According to DFT-HSE06, the cadmium mercury zinc telluride Cd2Hg3ZnTe6 (Cm, monoclinic) (at 4 GPa) has a lattice constant a of 16.58 Å, a lattice constant b of 4.457 Å, a lattice constant c of 10.66 Å, a density of 7.258 g/cm³, a mean distance to the nearest neighbour of 2.710 Å and a mean distance from the Te site to its 4 nearest neighbours of 2.740 Å.
At the WC level, the potassium lanthanum iron chloride KLaFeCl6 (P312, trigonal) shows a net moment of 0.44 μB/atom.
According to TASK, FePTe (P21/c, monoclinic) has a calculated band gap of 1.06 eV.
At the DFT-r2SCAN level, Pb4MnSe2Te3 (I4mm) (-1.2% biaxial strain in the (001) plane) (remark: not the ground state) shows a largest spin moment on one atom of 4.587 μB, an energy relative to the unstrained cell of 3.442 meV/atom and a mean in-plane stress, positive in tension of -1.524 GPa.